Formula & Space group & Theory & Theoretical E$_{gap}$ [eV] \\
\hline
Zr3RhCu2Al3 & P-62m & WC & 0.00 \\
Zn3Cd2S4Se & P1 & hybrid DFT (HSE06) & 2.53 \\